First-principles data

r2SCAN meta-GGA gives Li2TiTeO6 [Pnn2] a shear modulus μ of 62 GPa and a Young's modulus of 156 GPa.